{"compound": "Sn2Ge3C (11-20)", "space_group": "P3m1, No. 156", "system": "3.9 Å slab", "method": "r²SCAN", "VBM depth below vacuum [eV]": 4.72}
{"compound": "Ti2VFe", "space_group": "P4/mmm, No. 123", "method": "r²SCAN", "cell volume per atom [Å³ per atom]": 13.9}